## ordered Co<sub>3</sub>Ge<sub>0.5</sub>Si<sub>0.5</sub> (P4/mmm, #123), niobium dissolved at low concentration
DFT (r2SCAN) results
volume change per Nb solute atom: 10.0 Å3